With r²SCAN, we obtain for LaErS$_3$ [P2$_1$/m, #11] a nearest-neighbour bond length d(Er–S) of 2.62 Å and a nearest-neighbour bond length d(La–S) of 2.87 Å.
With r²SCAN, we obtain for Sr$_2$Pt$_3$Al$_5$ [Cmc2$_1$, #36] a nearest-neighbour bond length d(Pt–Al) of 2.49 Å, a nearest-neighbour bond length d(Sr–Pt) of 3.00 Å and a nearest-neighbour bond length d(Sr–Al) of 3.08 Å.
Calculations on bis-boronic acid (H$_4$B$_2$O$_4$) [P2$_1$/c, #14] with r2SCAN+rVV10 yield a nearest-neighbour bond length d(H–O) of 0.98 Å and a nearest-neighbour bond length d(B–O) of 1.37 Å.
With r2SCAN+U+rVV10, we obtain for VH2Cl6 [C2] a nearest-neighbour bond length d(H–Cl) of 1.31 Å and a nearest-neighbour bond length d(V–Cl) of 2.14 Å.
With r2SCAN+rVV10, we obtain for In$_2$Ta$_3$Te$_6$ [R32, #155] a nearest-neighbour bond length d(Ta–Te) of 2.79 Å and a nearest-neighbour bond length d(In–Te) of 3.32 Å.
With r2SCAN+rVV10, we obtain for Sr$_3$Sc$_2$O$_5$Br$_2$ [I4/mmm, #139] a nearest-neighbour bond length d(Sc–O) of 1.96 Å, a nearest-neighbour bond length d(Sr–O) of 2.55 Å and a nearest-neighbour bond length d(Sc–Br) of 3.05 Å.
Calculations on SrCeO3 [Pnma] with r²SCAN yield a nearest-neighbour bond length d(Ce–O) of 2.24 Å and a nearest-neighbour bond length d(Sr–O) of 2.50 Å.
Calculations on W$_2$Co$_3$Ni$_3$ [R32, #155] with r²SCAN yield a nearest-neighbour bond length d(Co–Ni) of 2.30 Å and a nearest-neighbour bond length d(W–Co) of 2.50 Å.
Calculations on Rb$_3$Na$_2$HgF$_9$ [P$\bar{3}$m1, #164] with r²SCAN yield a nearest-neighbour bond length d(Hg–F) of 2.10 Å, a nearest-neighbour bond length d(Na–F) of 2.17 Å and a nearest-neighbour bond length d(Rb–F) of 2.81 Å.
Calculations on C17H14Cl2O4 [P-1] with r2SCAN+rVV10 yield a nearest-neighbour bond length d(C–H) of 1.08 Å, a nearest-neighbour bond length d(C–O) of 1.19 Å, a C–C nearest-neighbor distance of 1.38 Å and a nearest-neighbour bond length d(C–Cl) of 1.75 Å.
With r²SCAN, we obtain for Fe$_5$NiPt$_2$ [Pbam, #55] a Fe–Fe nearest-neighbor distance of 2.58 Å, a nearest-neighbour bond length d(Fe–Ni) of 2.58 Å and a nearest-neighbour bond length d(Fe–Pt) of 2.61 Å.
Calculations on Fr$_2$PtS$_2$ [Immm, #71] with r2SCAN+rVV10 yield a nearest-neighbour bond length d(Pt–S) of 2.39 Å and a nearest-neighbour bond length d(Fr–S) of 3.56 Å.
Calculations on V$_2$Ru$_3$In [P4/mmm, #123] with r²SCAN yield a nearest-neighbour bond length d(V–Ru) of 2.51 Å and a nearest-neighbour bond length d(Ru–In) of 2.87 Å.
Calculations on VPd$_6$Au$_3$ [P2$_1$/m, #11] with r²SCAN yield a nearest-neighbour bond length d(V–Pd) of 2.61 Å, a Pd–Pd nearest-neighbor distance of 2.67 Å and a nearest-neighbour bond length d(Pd–Au) of 2.77 Å.
With r²SCAN, we obtain for MnRuPt$_6$ [C2/m, #12] a nearest-neighbour bond length d(Mn–Pt) of 2.76 Å and a nearest-neighbour bond length d(Ru–Pt) of 2.76 Å.
With r²SCAN, we obtain for Sc2Pt3Al [R-3m] a nearest-neighbour bond length d(Pt–Al) of 2.54 Å and a nearest-neighbour bond length d(Sc–Pt) of 2.92 Å.